compound & symmetry & system & method & work function [eV] \\
\hline
Mg4Sc5Al & P4/mmm & (110) surface, 5.0 Å film & DFT-HSE06 & 3.63 \\